DFT results

Q: What does optB88-vdW//rev-vdW-DF2 give for the splitting of surface-bound ScBr₃ into surface-bound ScBr₂ and Br on the Al/Sc-terminated (111) face of Al₃Sc already carrying 3.4 CH₃CH(CH₂)CH₃ adsorbates per square nanometer (1.16 nm² cell) (remark: the same calculation in rev-vdW-DF2 missed its lab check on clean surfaces' barriers; the layer rearranges into a higher form than its reference, and a lower one may exist; the barrier may be too high, as the path starts above the reactants' lowest state; the saddle has no imaginary mode on a rigid slab)?
A: The transition-state energy relative to the adsorbed reactant is 0.60 eV.

Task: estimate the rev-vdW-DF2 result for the reaction CH2C(O)CHCC* → CHC(O)CHCC* + H* on Al/Ru-terminated RuAl(110) (remark: this method missed its lab check).
Answer: transition-state energy relative to the adsorbed reactant 0.76 eV

Q: What does rev-vdW-DF2 give for N₂H₄* dissociation to 2 NH₂* on the Ir(211) surface covered with 9.1 NH per nm² (1.09 nm² cell) (remark: this method missed its lab check on clean surfaces' barriers; the barrier may be too high, as the path starts above the reactants' lowest state; the saddle has no imaginary mode on a rigid slab; the layer rearranges into a higher form than its reference, and a lower one may exist; the barrier may be too low, as DFT didn't follow the whole path)?
A: The transition-state energy relative to the adsorbed reactant is 1.03 eV and the change in apparent activation energy relative to the clean surface, both measured from the gas phase is 1.68 eV.

Q: What does optB88-vdW//rev-vdW-DF2 give for (CH₃)₃CNH₂* → CH₃C(CH₂)(CH₃)NH₂* + H* on acac-precovered Rh(111) (1.9 acac/nm²) (1.57 nm² cell, acac: acetylacetonate) (remark: the same calculation in rev-vdW-DF2 missed its lab check on clean surfaces' barriers)?
A: The transition-state energy relative to the adsorbed reactant is 0.77 eV.